formula  space group  method  remark  mixing energy relative to Y2ZrN3 and Y2ZrC3 in the P-3m1 structure [meV/atom]
Y2ZrC2N  C2/m, No. 12  LDA  doubtful: it includes the strain energy of another functional's geometry  1.886